DFT results

We ran r²SCAN+D4 on a (010)-oriented HgLaSb surface (Cmcm, #63) and found that its work function is 4.27 eV.
When the (203) surface of Ti2GaAl (P4/mmm) is calculated with r2SCAN, the work function is 4.19 eV.
When a (111)-oriented CrB-type nickel monoboride surface (no spin) is calculated with r2SCAN, the work function is 5.28 eV.
When the (110) surface of La2Bi (I4/mmm) is calculated with r²SCAN+rVV10, the work function is 3.07 eV.
When the (010) surface of Rh5Si4 (P21/m) is calculated with r2SCAN, the work function is 4.79 eV.
When a (331)-oriented Rh₂Y surface (Fd3̄m, #227) is calculated with r2SCAN, the work function is 3.48 eV.
When the (01-18) surface of Ti3Co4Be7Si (R-3m) is calculated with r2SCAN, the work function is 4.19 eV.
We ran r2SCAN on a (010)-oriented Pd₃Ni₃Mo₂W surface (Pbcm, #57) (no spin) and found that its work function is 4.91 eV.
We ran r2SCAN on the (10-10) surface of Y2AlC (P63/mmc) and found that its work function is 2.37 eV.
When a (001)-oriented W₂Si₃ surface (I4/mmm, #139) is calculated with r2SCAN, the work function is 4.75 eV.
We ran r2SCAN on the (001) surface of TiRu2Zn2 (I4/mmm) and found that its work function is 4.05 eV.
When a (0001)-oriented Ga₂Ta₂C surface (P6₃/mmc, #194) is calculated with r2SCAN, the work function is 4.41 eV.